- F-covered InP(110) at a coverage of 16.3 F atoms/nm², starting from the clean surface, 1.47 nm² cell: r2SCAN+rVV10 (remark: a rebuilt layer, which a real surface needn't reach; from a provisional projection) mean F-P ICOHP (added F bonded to 1 P) -9.21 eV, mean F-P bond order ICOBI (added F bonded to 1 P) 0.72